DFT results

threefold-coordinated Ga atom with one dangling bond and three N neighbours, near the interface between SiO$_2$ and the polar faces of Al$_{0.25}$Ga$_{0.75}$N, 0.6 Å into the Al0.25Ga0.75N from interface 1, the metal face, (0001), of Al0.25Ga0.75N against SiO2, total charge 0, reaction: among the atoms of Ga• + H2S, a step that breaks Ga-O and S-H and forms Al-S, Ga-O and O-H by r²SCAN (remark: one path at one site in one model; a more direct path may be much lower; not checked against measurements) → TS energy referenced to the separated reactants, neutral dangling bond and gas-phase H$_2$S 0.73 eV